{"compound": "Zn9Ca3Si2", "space_group": "Immm, No. 71", "method": "DFT-r2SCAN", "reflectance at a wavelength of 450 nm [%]": 60, "reflectance at a wavelength of 550 nm [%]": 62, "reflectance at a wavelength of 633 nm [%]": 65, "reflectance at a wavelength of 650 nm [%]": 65}
{"compound": "WCe3N6", "space_group": "Cmc21, No. 36", "method": "DFT-r2SCAN", "5d-projected electron count per Ce site in the occupied bands": 1.7, "Ce 5d-band center vs. VBM (occupied states) [eV]": -2.46, "4f-projected electron count per Ce site in the occupied bands": 0.9, "Ce 4f-band center vs. VBM (occupied states) [eV]": -0.91, "5d-projected electron count per W site in the occupied bands": 3.5, "W 5d-band center vs. VBM (occupied states) [eV]": -3.50}
{"compound": "Au4Pd2Ti", "space_group": "C2/m, No. 12", "method": "DFT-r2SCAN", "Fermi-level DOS including spin-orbit effects [per eV per atom]": 0.50}
{"compound": "CuRhLa4", "space_group": "P21/m, No. 11", "method": "DFT-r2SCAN", "remark": "metallic, and in good metals electrons carry most of the heat", "bulk modulus divided by modulus of rigidity": 2.40, "longitudinal speed of sound [km/s]": 2.88, "v_t [km/s]": 1.49, "Debye sound velocity v_D [km/s]": 1.67, "T_D [K]": 160, "minimal lattice thermal conductivity (k_min) [W/mK]": 0.34}
{"compound": "BiAsO3", "space_group": "P21/c, No. 14", "method": "r2SCAN shifted to the HSE06 gap + SOC", "long-wavelength index of refraction": 2.25, "optical permittivity ε_opt": 5.08, "refractive index at 589 nm": 2.38, "long-wavelength Δn": 0.075, "Δn at 589 nm": 0.092, "Abbe's number": 12}
{"compound": "Ti2Y2O5Se2", "space_group": "I4/mmm, No. 139", "method": "DFT-r2SCAN", "CBM effective mass [m_e]": 0.92}
{"compound": "Mn2Fr3I8", "space_group": "R-3m, No. 166", "method": "r2SCAN+U+rVV10", "shortest Mn–I distance [Å]": 2.65, "shortest Fr–I distance [Å]": 3.77}
{"compound": "ScPdPtAg", "space_group": "Pmmm", "method": "DFT-r2SCAN", "elastic modulus c44 [GPa]": 81.2, "elastic modulus c55 [GPa]": 60.9, "elastic modulus c66 [GPa]": 94.1}
{"compound": "KRb2CsI4", "space_group": "P2/m, No. 10", "method": "DFT-HSE06", "calculated minimum direct energy gap [eV]": 4.89, "calculated band gap with SOC [eV]": 4.55, "calculated minimum vertical band gap in the presence of SOC [eV]": 4.55}
{"compound": "ilmenite-type lithium tantalate", "method": "DFT-r2SCAN", "main component V_zz of the EFG tensor at Li [×10²¹ V/m²]": 0.066, "asymmetry parameter η of the Li EFG tensor": 0.00, "Li quadrupolar coupling constant C_Q (absolute value) [MHz]": 0.063, "max. NQR freq. (Li) [MHz]": 0.032, "main component V_zz of the EFG tensor at Ta [×10²¹ V/m²]": 17.3, "asymmetry parameter η of the Ta EFG tensor": 0.00}
{"compound": "C14H10O2N4", "space_group": "P-1, No. 2", "method": "r2SCAN+rVV10", "average atomic basin volume of carbon from Bader analysis [Å3]": 9.3, "average atomic basin volume of hydrogen from Bader analysis [Å3]": 6.3, "average atomic basin volume of oxygen from Bader analysis [Å3]": 13.9, "average atomic basin volume of nitrogen from Bader analysis [Å3]": 14.8}
{"compound": "Re3V2Ti", "space_group": "P4/mmm, No. 123", "method": "DFT-r2SCAN", "electronic DOS at the Fermi energy [per eV per atom]": 0.48}
{"compound": "NbCrGaO6", "space_group": "P42nm, No. 102", "method": "r2SCAN+U", "average atomic basin volume of gallium from Bader analysis [Å3]": 7.0, "average atomic basin volume of chromium from Bader analysis [Å3]": 6.8, "average atomic basin volume of niobium from Bader analysis [Å3]": 8.8, "average atomic basin volume of oxygen from Bader analysis [Å3]": 11.8}
{"compound": "Pt3IrY2Si4", "space_group": "P-4m2, No. 115", "method": "DFT-r2SCAN", "Fermi-level DOS including spin-orbit effects [per eV per atom]": 0.38, "atomization energy per atom with SOC [eV per atom]": 6.02}
{"compound": "AgAs3S5", "space_group": "C2/m, No. 12", "method": "r2SCAN shifted to the HSE06 gap", "calculated absorption onset energy minus bandgap [eV]": 0.17, "direct absorption onset at α = 10 μm⁻¹ [eV]": 1.99, "α_direct at λ = 589 nm [per μm]": 14, "ideal PCE at 0.5 μm absorber thickness (direct transitions only) [%]": 24.4}
{"compound": "CmIrH6", "space_group": "R-3m, No. 166", "method": "DFT-r2SCAN", "CBM effective mass [m_e]": 1.60}